First-principles data

formula & symmetry & method & result \\
\hline
WTiSn2S8 & C2/m & r2SCAN-L & density of states within about 0.4 eV of the Fermi level 0.411 states/eV per atom \\
BiSbSe3 & Cc & DFT-PBEsol & density 7.002 g/cm³; mean distance to the nearest neighbour 2.717 Å; lattice constant a 10.49 Å; lattice constant b 7.452 Å; lattice constant c 7.256 Å; β of the conventional cell 108.3 ° \\